Simulation summary

amorphous SiO2 with a surface F coverage of 4.1 nm⁻², etch step (*O)SiF3 + CF2(g) → SiF3-CF2-*O (CF2 inserting into the Si-O back bond; once the site has reacted with 1 HF), at a site with one Si that starts bonded to F at 1.56, F at 1.57, F at 1.57 and O at 1.61 Å, whose 1.61 Å bond breaks, 1.45 nm² cell / rev-vdW-DF2//r²SCAN+rVV10 (remark: r2SCAN+rVV10 missed its lab check on barriers; one patch of a glass that a learned potential made; one site of one small amorphous model; the surface is metastable, as it has a lower form) / activation barrier relative to the adsorbed reactants: 0.47 eV / transition-state energy relative to the separated reactants: 0.32 eV / reverse activation energy: 1.32 eV / overall barrier height (largest energy of any state relative to any preceding state): 0.47 eV
Si(100)-(2×1), with one F on each dimer atom, etch step F2(g) → F (on a further Si and a further Si) + F (on a further Si), with the surface's Si-Si parted (the first reaction of F2 near the C-Si back bond of (*Si)CF3; once the site has reacted with 2 F2; C in place of the reacting Si atom), 1.18 nm² cell / HSE06-D3(BJ)//r²SCAN+rVV10 (remark: r2SCAN+rVV10 missed its lab check on barriers; another bond may react more easily; the saddle may be that of another motion) / activation barrier relative to the adsorbed reactants: 0.12 eV / transition-state energy relative to the separated reactants: 0.07 eV / reverse activation energy: 5.42 eV / overall barrier height (largest energy of any state relative to any preceding state): 0.12 eV
bare TiN(100) slab, reaction Ru(dmbd)(CO)3 → Ru(dmbd)(CO)2* + CO* (Ru(dmbd)(CO)3 = tricarbonyl(2,3-dimethylbutadiene)ruthenium) at a full inhibitor layer of butanethiol (bound by BuSH → C4H9S* + ½ H2; 5.6 per nm²), cell footprint 1.78 nm² / rev-vdW-DF2//r²SCAN+rVV10 (remark: not checked against measurements; from a constrained structure, not a true saddle; its electronic state is in doubt; the inhibitors move aside, over an unknown barrier; the reference layer relaxed to a lower form) / activation energy from the adsorbed state: 6.47 eV
β-Si3N4(0001) with 6.0 OH and 6.0 NH per nm², etch step (*N)SiF3 + HCl(g) → *NH + SiClF3(g) (HCl breaking the last Si-N back bond; once the site has reacted with 2 HF), 1.50 nm² cell / r²SCAN+rVV10 (remark: this method missed its lab check on barriers; the reference surface relaxed to a lower form; the surface is metastable, as it has a lower form) / activation barrier relative to the adsorbed reactants: 1.01 eV / transition-state energy relative to the separated reactants: 0.56 eV / reverse activation barrier with respect to the adsorbed final state: 1.07 eV
otherwise hydrogen-covered germanium (110) surface, reaction NH3(g) → NH2* + H* (dissociative adsorption) at two bonded surface atoms (bare Ge and bare Ge), cell cross-section 1.36 nm² parallel to the surface / r²SCAN+rVV10 (remark: this method missed its lab check on barriers) / activation barrier relative to the adsorbed state: 1.49 eV / transition-state energy relative to the separated reactants: 0.29 eV / reverse activation energy: 1.49 eV
otherwise clean Si(001)-2×1 with rebonded SB steps, reaction Cl* + H* → HCl(g) (recombinative desorption) at two neighbouring rebonded atoms at a step's foot (Si-Cl and Ge-H), 4.73 nm² cell / RPBE//r²SCAN+rVV10 (remark: r2SCAN+rVV10 missed its lab check on barriers; a structure isn't fully relaxed; no saddle was found; the steps were kept buckled, though a level form with spins is lower in some methods) / barrier height: 1.94 eV
OH-terminated amorphous HfO2 (6.7 OH nm⁻²), reaction O-[C6H11]* + MoCl5 → O-MoCl4* + [C6H11]Cl at a full inhibitor layer of 3-hexyne (bound by hexyne + H* → C6H11*; 2.5 per nm²), cell footprint 1.19 nm² / r²SCAN+rVV10 (remark: not checked against measurements; an unconfirmed saddle; one patch of a glass that a learned potential made; the adsorbed precursor is ionized, so this holds only at about one per cell) / activation energy from the adsorbed state: 1.71 eV
Cu2O(100) with 5.6 bridging OH/nm² (model of native copper oxide), reaction O-H* + Mo(NtBu)2(NMe2)2 → O-Mo(NtBu)(NHtBu)(NMe2)2* (Mo(NtBu)2(NMe2)2 = bis(tert-butylimido)bis(dimethylamido)molybdenum), cell footprint 1.43 nm² / HSE06-D3(BJ)//r²SCAN+rVV10 (remark: r2SCAN+rVV10 missed its lab check on barriers; a higher saddle may lie on the way; an unconfirmed saddle) / activation energy from the adsorbed state: 1.01 eV / transition-state energy relative to the separated reactants: -0.44 eV